DFT results

gas-phase reaction TaCl4(OSiMe3) → TaCl4 + OSiMe3
functional: ωB97M(2)//PBE0-D3(BJ)
remark: not checked against measurements
bond dissociation enthalpy at 298 K: 477.4 kJ/mol

a-SiO2 slab with 4.1 surface OH per nm², reaction O-[C5H13O2Si]* + Ru(EtCp)2 → O-Ru(EtCp)* + [C5H13O2Si]EtCp (Ru(EtCp)2 = bis(ethylcyclopentadienyl)ruthenium) at a full inhibitor layer of trimethoxy(propyl)silane (bound by Si(nPr)(OMe)3 + H* → SiC5H13O2* + CH4O; 2.8 per nm²), 1.45 nm² supercell, gas pressure 10 Pa
functional: transition-state theory on optB88-vdW//r²SCAN+rVV10
remark: not checked against measurements; from a constrained structure, not a true saddle; one patch of a glass that a learned potential made; the final products' energy is unknown; the slab has a lower form; with estimated vibrations
log10 of the net rate per site in s⁻¹, ignoring competing reactions (150 °C): -60.5
log10 of the net rate per site in s⁻¹, ignoring competing reactions (250 °C): -49.5
log10 of the net rate per site in s⁻¹, ignoring competing reactions (350 °C): -42.1

reaction of adsorbed MoO2I2 with adsorbed BH2 to form adsorbed MoO2I and BH2I on Mo(321)
functional: harmonic transition-state theory on rev-vdW-DF2
remark: this method missed its lab check on barriers; only an estimate, as no saddle converged
log10 of the forward rate constant in s⁻¹ (200 °C, per site at unit coverages): -5.0
log10 of the forward rate constant in s⁻¹ (300 °C, per site at unit coverages): -2.0
log10 of the forward rate constant in s⁻¹ (400 °C, per site at unit coverages): 0.0
log10 of the backward rate constant in s⁻¹ (300 °C, per site at unit coverages): 8.6

gas-phase reaction [AlMe2(OiPr)]2 → 2 AlMe2(OiPr)
functional: r²SCAN-D4//PBE0-D3(BJ)
remark: not checked against measurements
dissociation enthalpy at 298 K: 254.2 kJ/mol

bare Ru(0001), reaction Ti(NMe2)4 → C8H23N4Ti* + H* (by C-H scission; Ti(NMe2)4 = tetrakis(dimethylamido)titanium) at a full inhibitor layer of acetic acid (bound by AcOH → C2H3O2* + ½ H2; 7.6 per nm²), less one molecule per cell,, 1.57 nm² cell
functional: r²SCAN+rVV10
remark: not checked against measurements
transition-state energy (relative to the separated reactants): 0.61 eV
activation barrier (from the adsorbed state): 1.20 eV
shift of the transition-state energy by the inhibitor (inhibited less uninhibited surface, each at its best site): 3.96 eV

loss of one H atom from adsorbed CCH2CH2CHCCH2CHC to the Ir(211) surface, leaving CCH2CH2CCCH2CHC* and H*
functional: optB88-vdW//rev-vdW-DF2
remark: the same calculation in rev-vdW-DF2 missed its lab check
activation barrier from the adsorbed reactant: 1.18 eV

cubic BN, (C_N + Be_B) complex, 0 charge state, C_3v configuration
functional: r2SCAN
mean distance from C to 3 B neighbours (for the defect's C): 1.546 Å
mean distance from Be to 3 N neighbours (for the defect's Be): 1.585 Å
net spin moment: 0 μB

β-ZrF4(100), ligand transfer F* + BCl3 → Cl* + BFCl2, which hands Cl to a top Zr atom (originally bonded to 6 F; already with 2 Cl in place of as many F), 1.54 nm² cell
functional: rev-vdW-DF2//r²SCAN+rVV10
remark: r2SCAN+rVV10 missed its lab check on barriers; includes a rearrangement after desorption
overall barrier (largest rise from any state to a later one, desorption included): 0.84 eV

gas-phase oxidative addition Rh(C2H4)(acac) + Si2H6 → Rh(C2H4)(SiH3)2(acac), acac: acetylacetonate
functional: PBE0-D3(BJ)//ωB97X-D3(BJ)
remark: the same calculation in ωB97M-V missed its lab check on activation energies
activation enthalpy at 298 K (from separated reactants, singlet path): -108.8 kJ/mol

gas-phase dissociation GeEt3⁻ → GeEt2⁻ + C2H5
functional: ωB97M-V//ωB97X-D3(BJ)
remark: not checked against measurements
dissociation energy at 0 K: 2.63 eV

monoclinic ZrO2 (P21/c), N on O's site next to interstitial H, charge +1, spin 1/2, on the O site with 3 Zr at a mean 2.09 Å, about C1 symmetry, nucleus: O with 4 Zr at 2.17 to 2.32 Å and 1 H at 2.31 Å, 2.79 Å from the atom with the most spin
functional: DD-PBE0 on HSE06 geometries
remark: this charge is never the stable one
isotropic ¹⁷O hyperfine coupling a: -2.35 MHz
axial ¹⁷O hyperfine coupling b (A∥ = a + 2b): -1.85 MHz
quadrupole coupling eQVzz/h of ¹⁷O: -0.69 MHz
net spin on the atom (in its Voronoi cell): 0.008 electrons

bulk HfF4 (C2/c), etch reaction HfF4(s) + 2 Hacnac(g) → HfF2(acnac)2(g) + 2 HF(g) (acnac = 4-iminopent-2-en-2-olate)
functional: r²SCAN+rVV10
overall reaction energy per atom removed: 2.47 eV